At the r²SCAN level, PdCrTi$_{2}$ (P4/mmm, tetragonal) shows a Ti 3d PDOS at E$_{F}$ (states/eV/Ti atom) of 0.62, a Cr 3d PDOS at E$_{F}$ (states/eV/Cr atom) of 0.62 and a Pd 4d PDOS at E$_{F}$ (states/eV/Pd atom) of 0.21.